Calculated properties

Crystal; Case; Theory; d_min(I–Ru), adsorbate I to surface Ru [Å]; I–H bond distance in the adsorbate [Å]
HI adsorbed on Ru(0001) already carrying 6.9 Cl adatoms per square nanometre; 1.02 nm² cell; rev-vdW-DF2; 2.77; 1.65